Simulation summary

According to r²SCAN, F in an interstitial position (F_i) in TiVC (space group No. 122) has an Eb of one added F atom of 2.85 eV, a ΔV_rel(F_i) of 4.8 Å³ and a Δμ_tot of the cell upon incorporation of a single F atom of 0.00 μB. At the r2SCAN+U, scaled to measurement level, spinel zinc gallium oxide (space group No. 227) shows a r²SCAN+U emission energy Eem of Mn²⁺ of 2.47 eV. According to r2SCAN+rVV10, Ba2GeN (space group No. 62) (remark: with most of the surface rearranged) has a particle elongation (Gibbs–Wulff construction) of 1.02, a particle flatness (Wulff model) of 1.123, a Wulff area fraction of the main facet family of 27 %, a weighted surface energy γ̄ (Wulff shape) of 0.60 J/m^2, a formation energy E_f of 5 nm NPs of -0.606 eV/atom and an equilibrium morphology sphericity of 0.95. At the r²SCAN level, pyrochlore lutetium dititanate shows a total magnetic moment per atom of 0.00 μB/atom. At the r²SCAN level, LiZn12 (space group No. 139) shows a volume per atom of 15.0 Å3/atom. According to r2SCAN+rVV10, La2SnO (space group P4/nmm) has a G of 32 GPa and an E of 84 GPa. According to r²SCAN, the (010) facet of Ba4Ti3O10 (space group No. 42) has an ionization energy of 3.29 eV. At the r²SCAN level, Co19Si8B4 (space group No. 5) shows a bulk modulus B of 236 GPa. At the G0W0 with the Wannier-Mott model (from r2SCAN) level, ordered Sn0.5Ge0.5Se (space group No. 26) shows a lowest direct excitonic transition energy from G₀W₀ and the Bethe–Salpeter equation of 1.61 eV. At the HSE06 level, inverse spinel magnesium indate (space group No. 74) shows a theoretical energy gap of 2.97 eV. According to r²SCAN, Zr30AlSn18Si5 (space group R-3m) has a formation energy from the elements of -0.76 eV/atom. At the r²SCAN level, α-SrSiO3 (space group C2/c) shows a separation between the STH level and the top of the valence band of 2.38 eV and a self-trapping energy EST of a hole of 0.903 eV. At the HSE06 level, L-Mg2NF shows a theoretical energy gap of 3.60 eV. According to r²SCAN, Sr2GeO4 (space group I4/mmm) (no spin) has a theoretical density of 5.70 g/cm³ and an E_coh of 5.36 eV/atom. According to r2SCAN+rVV10, without spin-orbit coupling, averaged at 300 K, over all directions, Li4Sr3Si2N6 (space group No. 12) has a mean hole effective mass mh* of 0.91 m_0. According to RPA, on RPBE's structures, the (100) facet of BaPd2Sb (space group No. 62) (sites: 1) has a RPA adsorption energy of CO of -0.80 eV. At the r²SCAN level, Ga2ZrO5 (space group No. 63) shows a particle elongation (Gibbs–Wulff construction) of 1.08, a particle flatness (Wulff model) of 1.14, a Wulff area fraction of the main facet family of 57 %, a weighted surface energy γ̄ (Wulff shape) of 1.03 J/m^2, a formation energy E_f of 5 nm NPs of -2.503 eV/atom and an equilibrium morphology sphericity of 0.874. At the r²SCAN level, Bi2Si2O7 (space group No. 14) (elements: metals) shows a lowest formation energy of an AB + BA antisite defect pair of 2.44 eV. At the OFR2 level, MnRu3 (space group No. 194) shows a volume per atom of 12.9 Å3/atom. At the r²SCAN level, Sc9Al3O2 (space group No. 164) shows a G of 58 GPa and an E of 143 GPa. According to r²SCAN, MnAl2 (space group P4/mmm) has a current spin polarization (I_maj − I_min)/(I_maj + I_min) of 0.00 %, an ωp,min over all directions of 3.61 eV, a max. eigenvalue of the ωp tensor of 4.03 eV, a ρ × λ of 14.1 10⁻¹⁶ Ω m², a ρλ along the best axis of 13.6 10⁻¹⁶ Ω m² and a ρλ along the worst axis of 15.1 10⁻¹⁶ Ω m². At the r²SCAN level, Pd in an interstitial position (Pd_i) in ordered Cd0.25Zn0.75Se (space group No. 215) shows an Eb of one added Pd atom of -1.35 eV, a ΔV_rel(Pd_i) of 9.6 Å³ and a Δμ_tot of the cell upon incorporation of a single Pd atom of 0.00 μB. According to r²SCAN, Ti2NbC2 (space group R-3m) has a theoretical energy gap of 0.00 eV. At the the study of doping limits (r2SCAN, against HSE06's band edges) level, SrBiSbO6 (space group No. 149) shows a p-type doping limit relative to the valence band maximum of 1.67 eV and an n-type pinning energy below the CBM of -0.85 eV.